{"compound": "C4 Ge2 Si5 Sn1", "space_group": "#1", "system": "neutral germanium vacancy (V_Ge) (next to 4 Si), 24-site supercell", "method": "r²SCAN", "D(E) averaged from about 0.4 eV below to about 0.4 eV above EF [states/eV per atom]": 0.123}
{"compound": "Mo1 N2 Ta1", "space_group": "#25", "system": "neutral oxygen interstitial (O_i), 32-site supercell", "method": "GGA-PBE", "D(E) averaged from about 0.4 eV below to about 0.4 eV above EF [states/eV per atom]": 0.394}
{"compound": "A15 Mo3Ga", "system": "neutral antisite gallium on the molybdenum sublattice (Ga_Mo), 32-site supercell", "method": "WC", "D(E) averaged from about 0.4 eV below to about 0.4 eV above EF [states/eV per atom]": 0.520}
{"compound": "Ge1 Ru4 Si1", "space_group": "#31", "method": "r²SCAN", "D(E) averaged from about 0.4 eV below to about 0.4 eV above EF [states/eV per atom]": 0.772}